Simulation summary

1. ZnSe(11-20) (R3m), 8.0 Å thick: HSEsol ionization energy 6.49 eV; vs measured: ZnSe (F-43m): ionisation energy 6.82 eV (vacuum-cleaved surface)
2. YZnPS, sheet: DFT-LDA ionization energy 6.29 eV